clean Y₂O₃(111), bixbyite (D5_3) structure, reaction Y* + 3 HCl(g) + CH3CN(g) → Y vacancy holding 3 H + YCl3(CH3CN)(g) at a top Y atom (originally bonded to 5 O), surface area of 1.94 nm² per cell by r²SCAN+rVV10 (remark: not checked against measurements) -> overall reaction energy per atom removed -1.57 eV
GaF₃(011̄2) at its fivefold site, reaction Ga* + 3 F* + Hacnac(g) → Ga vacancy + GaF2(acnac)(g) + HF(g) (acnac = 4-iminopent-2-en-2-olate) at a top Ga atom (originally bonded to 5 F), surface area of 2.01 nm² per cell by RPBE//r²SCAN+rVV10 (remark: r2SCAN+rVV10 missed its lab check on which materials etch) -> overall reaction energy per atom removed 1.49 eV
α-Al₂O₃(0001) slab with a fluorinated surface holding 10.2 F per nm², reaction Al* + 3 F* + THF(g) → Al vacancy + AlF3(THF)(g) at a top Al atom (originally bonded to 3 F and 3 O), restructured surface, 1.37 nm² supercell by HSE06-D3(BJ)//r²SCAN+rVV10 (remark: not checked against measurements; the surface has many rebuilt forms, and lower ones may exist) -> overall reaction energy per atom removed 2.88 eV
bulk LaCl₃ crystal in P63/m, etch reaction LaCl3(s) + 2 PF3(g) → LaCl3(PF3)2(g) by r²SCAN+rVV10 -> overall reaction energy per atom removed 2.61 eV